In2O3 (space group P3121) (biaxially strained by +0.5% in the (11-20) plane) was studied in r2SCAN+rVV10 (remark: doubtful), where its hole effective mass (harmonic mean over directions) equals 1.991 m₀.
NaAlTe2 (space group I4/mcm) (+4.5% uniaxial strain along [100]) was studied in PBE+D4 (remark: doubtful), where its hole effective mass (harmonic mean over directions) equals 0.691 m₀.
Within WC, ordered Mo0.5W0.5O3 (space group P4mm) (biaxially strained by +2.4% in the (110) plane) (remark: doubtful: the cells may differ in a second way, such as a distortion that only some of them made, so their differences needn't come from the stated change) is found to have a hole effective mass (harmonic mean over directions) of 1.551 m₀ and a strain energy of 18.49 meV/atom.
Within GLLB-SC, B2PSb (space group R3m) is found to have a hole effective mass (harmonic mean over directions) of 0.257 m₀.
Ca3SnNb2O9 (space group P-3m1) was studied in GGA-PBEsol (remark: doubtful), where its hole effective mass (harmonic mean over directions) equals 2.941 m₀.
Within revTPSS, CdZnTe2 (space group P-4m2) (-1% biaxial strain in the (001) plane) is found to have a hole effective mass (harmonic mean over directions) of 0.192 m₀, a strain energy of 1.716 meV/atom and an average in-plane stress (σ_xx + σ_yy)/2 (tensile > 0) of -0.485 GPa.
Within GGA-PBEsol, GaAlAs2 (space group P3m1) (-0.75% biaxial strain in the (0001) plane) is found to have a hole effective mass (harmonic mean over directions) of 0.166 m₀, a strain energy of 1.383 meV/atom and an average in-plane stress (σ_xx + σ_yy)/2 (tensile > 0) of -1.258 GPa.
Within optB86b-vdW, ScGe2SbTe5 (space group P3m1) is found to have a hole effective mass (harmonic mean over directions) of 0.165 m₀.